{"formula": "TiGe2O6", "sg": "C2", "case": "(001)-oriented surface, thickness t = 17.6 Å", "xc": "MACE-MPA-0+D3(BJ) (machine-learned potential)", "γ_surf [J m⁻²]": 0.7}
{"formula": "GaAlNAs", "sg": "P3m1", "case": "(11-20)-oriented surface, thickness t = 9.0 Å", "xc": "PBE+D3(BJ)", "remark": "doubtful: it includes the strain energy of another functional's geometry", "γ_surf [J m⁻²]": 0.4}
{"formula": "HfTiO4", "sg": "Pc", "case": "(010) surface, 5.3 Å film", "xc": "LAK", "remark": "doubtful: it includes the strain energy of another functional's geometry", "γ_surf [J m⁻²]": 0.7}
{"formula": "ZrSe2", "sg": "P21/c", "case": "(100) surface, 19.2 Å film", "xc": "DFT-LDA", "remark": "doubtful: it includes the strain energy of another functional's geometry", "γ_surf [J m⁻²]": 0.6}
{"formula": "Cu2InAlO4", "sg": "P-3m1", "case": "(10-10)-oriented surface, thickness t = 5.3 Å", "xc": "MACE-MPA-0 (machine-learned potential)", "γ_surf [J m⁻²]": 0.6}
{"formula": "CuAl3", "sg": "C2/m", "case": "(010)-oriented surface, thickness t = 4.2 Å", "xc": "PET-MAD-S 1.6 (machine-learned potential)", "γ_surf [J m⁻²]": 1.3}
{"formula": "AuCu3-type YIn3", "sg": "Pm-3m", "case": "(111) surface, 10.5 Å film", "xc": "GGA-PBEsol", "γ_surf [J m⁻²]": 0.8}
{"formula": "Cu3Au-type MnPt3", "case": "(111)-oriented surface, thickness t = 4.5 Å", "xc": "PET-OMat-S (machine-learned potential)", "γ_surf [J m⁻²]": 1.6}
{"formula": "rocksalt TaC", "case": "(001)-oriented surface, thickness t = 11.1 Å", "xc": "WC", "remark": "doubtful: it includes the strain energy of another functional's geometry", "γ_surf [J m⁻²]": 1.8, "experiment": "TaC (phase not stated): mean surface energy 1.29 J/m² (1373 K)"}
{"formula": "tetragonal zircon BiVO4", "case": "(110)-oriented surface, thickness t = 5.2 Å", "xc": "GGA-PBE", "γ_surf [J m⁻²]": 0.3}
{"formula": "Al2Ru", "sg": "Fm-3m", "case": "(311)-oriented surface, thickness t = 12.2 Å", "xc": "GGA-PBE", "remark": "doubtful: it includes the strain energy of another functional's geometry", "γ_surf [J m⁻²]": 1.8}
{"formula": "HfO2", "sg": "P4_2/nmc", "case": "(100)-oriented surface, thickness t = 9.0 Å", "xc": "revTPSS", "remark": "doubtful: it includes the strain energy of another functional's geometry", "γ_surf [J m⁻²]": 1.6}